First-principles data

We ran a learned potential on Ge27Te59.9Se13.1 glass and found that its density ρ is 5.102 g/cm3, its total atomic number density is 28.88 atoms/nm³ and its mean number of nearest neighbours per atom is 2.65.